DFT results

r2SCAN meta-GGA gives BaMgSn (Pnma) a root-mean-square displacement of Ba along one axis at 0 K of 0.043 Å, a root-mean-square displacement of Mg along one axis at 0 K of 0.065 Å and a root-mean-square displacement of Sn along one axis at 0 K of 0.041 Å. r2SCAN meta-GGA predicts that Ta3Sb(PO4)6 (R3) has a root-mean-square displacement of Ta along one axis at 0 K of 0.029 Å, a root-mean-square displacement of Sb along one axis at 0 K of 0.037 Å, a root-mean-square displacement of P along one axis at 0 K of 0.041 Å and a root-mean-square displacement of O along one axis at 0 K of 0.063 Å. r2SCAN meta-GGA predicts that Er3NiGaS7 (P63) has a root-mean-square displacement of Er along one axis at 0 K of 0.035 Å, a root-mean-square displacement of Ni along one axis at 0 K of 0.046 Å, a root-mean-square displacement of Ga along one axis at 0 K of 0.042 Å and a root-mean-square displacement of S along one axis at 0 K of 0.050 Å. r2SCAN meta-GGA predicts that Na2ZnSiO4 (Pc) has a root-mean-square displacement of Na along one axis at 0 K of 0.065 Å, a root-mean-square displacement of Zn along one axis at 0 K of 0.043 Å, a root-mean-square displacement of Si along one axis at 0 K of 0.042 Å and a root-mean-square displacement of O along one axis at 0 K of 0.059 Å. r2SCAN+U predicts that BaCo2Sn2O7 (C2/m) has a root-mean-square displacement of Ba along one axis at 0 K of 0.036 Å, a root-mean-square displacement of Co along one axis at 0 K of 0.040 Å, a root-mean-square displacement of Sn along one axis at 0 K of 0.029 Å and a root-mean-square displacement of O along one axis at 0 K of 0.058 Å. r2SCAN+rVV10 gives BaYTe2F (P4/mmm) a root-mean-square displacement of Ba along one axis at 0 K of 0.048 Å, a root-mean-square displacement of Y along one axis at 0 K of 0.039 Å, a root-mean-square displacement of Te along one axis at 0 K of 0.044 Å and a root-mean-square displacement of F along one axis at 0 K of 0.074 Å. r2SCAN+rVV10 predicts that Zn2P2Se6 (R-3) has a root-mean-square displacement of Zn along one axis at 0 K of 0.057 Å, a root-mean-square displacement of P along one axis at 0 K of 0.047 Å and a root-mean-square displacement of Se along one axis at 0 K of 0.045 Å. r2SCAN meta-GGA gives antiperovskite Co3CuN a root-mean-square displacement of Co along one axis at 0 K of 0.040 Å, a root-mean-square displacement of Cu along one axis at 0 K of 0.043 Å and a root-mean-square displacement of N along one axis at 0 K of 0.047 Å. r2SCAN meta-GGA gives Ni4Pt (I4/m) a root-mean-square displacement of Ni along one axis at 0 K of 0.040 Å and a root-mean-square displacement of Pt along one axis at 0 K of 0.028 Å. r2SCAN+U predicts that Cs2RbMn2F7 (I4/mmm) has a root-mean-square displacement of Cs along one axis at 0 K of 0.044 Å, a root-mean-square displacement of Rb along one axis at 0 K of 0.050 Å, a root-mean-square displacement of Mn along one axis at 0 K of 0.044 Å and a root-mean-square displacement of F along one axis at 0 K of 0.070 Å. r2SCAN+U predicts that TmCoO3 (Pnma) has a root-mean-square displacement of Tm along one axis at 0 K of 0.029 Å, a root-mean-square displacement of Co along one axis at 0 K of 0.032 Å and a root-mean-square displacement of O along one axis at 0 K of 0.050 Å. r2SCAN meta-GGA predicts that Ti4C3N (Pm-3m) has a root-mean-square displacement of Ti along one axis at 0 K of 0.036 Å, a root-mean-square displacement of C along one axis at 0 K of 0.049 Å and a root-mean-square displacement of N along one axis at 0 K of 0.049 Å. r2SCAN meta-GGA gives NaCaAlF6·H2O (P21/c) a root-mean-square displacement of Na along one axis at 0 K of 0.069 Å, a root-mean-square displacement of Ca along one axis at 0 K of 0.047 Å, a root-mean-square displacement of Al along one axis at 0 K of 0.045 Å, a root-mean-square displacement of O along one axis at 0 K of 0.066 Å, a root-mean-square displacement of H along one axis at 0 K of 0.144 Å and a root-mean-square displacement of F along one axis at 0 K of 0.063 Å. r2SCAN meta-GGA gives Heusler Ni2NbAl a root-mean-square displacement of Ni along one axis at 0 K of 0.054 Å, a root-mean-square displacement of Nb along one axis at 0 K of 0.036 Å and a root-mean-square displacement of Al along one axis at 0 K of 0.049 Å. r2SCAN meta-GGA gives Ag2BeSnS4 (I-4) a root-mean-square displacement of Ag along one axis at 0 K of 0.054 Å, a root-mean-square displacement of Be along one axis at 0 K of 0.071 Å, a root-mean-square displacement of Sn along one axis at 0 K of 0.039 Å and a root-mean-square displacement of S along one axis at 0 K of 0.053 Å. r2SCAN meta-GGA predicts that Zr2Al4C5 (R-3m) has a root-mean-square displacement of Zr along one axis at 0 K of 0.032 Å, a root-mean-square displacement of Al along one axis at 0 K of 0.045 Å and a root-mean-square displacement of C along one axis at 0 K of 0.052 Å. r2SCAN meta-GGA predicts that Cs2B6H6 (Fm-3m) has a root-mean-square displacement of Cs along one axis at 0 K of 0.052 Å, a root-mean-square displacement of B along one axis at 0 K of 0.075 Å and a root-mean-square displacement of H along one axis at 0 K of 0.154 Å. r2SCAN+rVV10 predicts that TlTbS2 (R-3m) has a root-mean-square displacement of Tl along one axis at 0 K of 0.045 Å, a root-mean-square displacement of Tb along one axis at 0 K of 0.035 Å and a root-mean-square displacement of S along one axis at 0 K of 0.052 Å. r2SCAN+rVV10 gives Na2HPO3·5H2O (Pmn21) a root-mean-square displacement of Na along one axis at 0 K of 0.072 Å, a root-mean-square displacement of H along one axis at 0 K of 0.139 Å, a root-mean-square displacement of P along one axis at 0 K of 0.051 Å and a root-mean-square displacement of O along one axis at 0 K of 0.075 Å. r2SCAN meta-GGA gives Ca2MgRuO6 (P21/c) a root-mean-square displacement of Ca along one axis at 0 K of 0.050 Å, a root-mean-square displacement of Mg along one axis at 0 K of 0.048 Å, a root-mean-square displacement of Ru along one axis at 0 K of 0.030 Å and a root-mean-square displacement of O along one axis at 0 K of 0.057 Å. r2SCAN meta-GGA gives CsCr5Se8 (C2/m) a root-mean-square displacement of Cs along one axis at 0 K of 0.049 Å, a root-mean-square displacement of Cr along one axis at 0 K of 0.043 Å and a root-mean-square displacement of Se along one axis at 0 K of 0.041 Å. r2SCAN+rVV10 predicts that Sb4Te3 (R-3m) has a root-mean-square displacement of Sb along one axis at 0 K of 0.043 Å and a root-mean-square displacement of Te along one axis at 0 K of 0.041 Å. r2SCAN+U gives Nd2Co(SO4)2(TeO3)2 (P-1) a root-mean-square displacement of Nd along one axis at 0 K of 0.034 Å, a root-mean-square displacement of Co along one axis at 0 K of 0.042 Å, a root-mean-square displacement of Te along one axis at 0 K of 0.036 Å, a root-mean-square displacement of S along one axis at 0 K of 0.043 Å and a root-mean-square displacement of O along one axis at 0 K of 0.063 Å. r2SCAN meta-GGA gives Y3Au3Sb4 (I-43d) a root-mean-square displacement of Y along one axis at 0 K of 0.042 Å, a root-mean-square displacement of Au along one axis at 0 K of 0.035 Å and a root-mean-square displacement of Sb along one axis at 0 K of 0.037 Å.